First-principles data

orthorhombic Y5Si3 (Fmmm), gallium replacing silicon (10-fold site), 1 out of 12 / r2SCAN / density of states within about 0.4 eV of the Fermi level 0.973 states/eV per atom
monoclinic Ga2NP (Cm) / r2SCAN / volume 15 Å³ per atom
Sr2PtAl (R3m), neutral Sr interstitial, 28-atom cell, from the pure elements / PET-OMat-S (machine-learned potential) / formation energy 1.8 eV
rhombohedral CoPdSi4 (11-20) (R-3m), 5.8 Å thick film / GAM (remark: doubtful: it includes the strain energy of another functional's geometry) / surface energy 1.5 J/m²
Pd2AgSn4 (R-3m), (10-11) surface, 7.5 Å film / r2SCAN / density of states within about 0.2 eV of the Fermi level 0.348 states/eV per atom
rhombohedral Zn4S3Se (R3m), copper replacing zinc (site 3 of 4), 1 out of 16 / r2SCAN / lattice constant a 3.842 Å / lattice constant c 37.91 Å / mean distance from the doped site to its 4 nearest neighbours 2.312 Å / change in volume per atom -0.674 %
tetragonal Co8Al (001) (I4/mmm), 3.5 Å thick film / r2SCAN / density of states within about 0.2 eV of the Fermi level 0.616 states/eV per atom / largest spin moment on one atom 1.964 μB
orthorhombic CaMgNi2In4 (Amm2), cadmium replacing calcium, 1 out of 4 / r2SCAN / lattice constant a 7.656 Å / lattice constant b 4.180 Å / lattice constant c 9.981 Å / mean distance from the doped site to its 13 nearest neighbours 3.177 Å / change in volume per atom -1.016 %
tetragonal Pt5Pd (P4/mmm), cadmium replacing palladium, 1 out of 4 / PBEsol / density of states within about 0.4 eV of the Fermi level 1.438 states/eV per atom
rhombohedral Pd (0001) (R-3m), 4.5 Å thick film / PBEsol / density of states within about 0.2 eV of the Fermi level 2.307 states/eV per atom
monoclinic Ge5Si2C (Cm), neutral germanium vacancy (site 2 of 5), 32-atom host supercell / r2SCAN / mean outward shift of the defect site's first shell of neighbours -0.286 Å / largest shift of a host atom 0.418 Å
CdSn6ZnO8 (Pm), neutral Sn vacancy (site 6 of 6), 32-atom cell / rVV10 / density of states within about 0.4 eV of the Fermi level 0.166 states/eV per atom
BaSrZn2Sn2 (P-3m1), neutral Zn-on-Sn antisite, 24-atom cell, from the pure elements / PBEsol / formation energy 1.3 eV
orthorhombic Sr4Zn3Ga (Pmm2), neutral interstitial gallium, relative to the pure elements, supercell of 32 atoms / MS1 (remark: doubtful: it includes the strain energy of another functional's geometry) / formation energy 0.2 eV
MgPb6S7 (C2/m) / HSE06 / calculated smallest direct gap 1.357 eV
orthorhombic Ba3CaMg (010) (Cmcm), 12.1 Å thick film / r2SCAN / mean distance to the nearest neighbour 3.934 Å / distance between the film's outermost nuclei 9.131 Å / shortest distance between two atoms 3.926 Å
Zr3NbN3 (Cmcm), (001) surface, 4.6 Å film / r2SCAN / surface energy 1.7 J/m²
tetragonal MoSi (P4/nmm), neutral silicon on the molybdenum site, Mo-rich environment, 32 atoms per supercell / r2SCAN / formation energy 3.1 eV
scheelite LuVO4, titanium replacing vanadium, 1 out of 4 / r2SCAN / lattice constant a 5.001 Å / lattice constant c 10.95 Å / mean distance from the doped site to its 4 nearest neighbours 1.833 Å / change in volume per atom 0.831 %
tetragonal MgLa3Al2 (P4/mmm) / r2SCAN / lattice constant a 3.810 Å / lattice constant c 11.99 Å
cubic Cs2MnCl6 (110) (Fm-3m), 3.6 Å thick film / HSE06 / net magnetic moment 0.3 μB per atom
orthorhombic Zr5In (010) (Cmmm), 6.8 Å thick film / LDA / work function 4.2 eV
tetragonal PdGaAl (100) (I4mm), 10.0 Å thick film / HISS / calculated band gap 0.0 eV
orthorhombic VGaO3 (010) (Cmcm), 18.1 Å thick film / PBEsol (remark: not the ground state) / density of states within about 0.2 eV of the Fermi level 0.467 states/eV per atom / spin polarisation near the Fermi level 99.88 % / largest spin moment on one atom 1.678 μB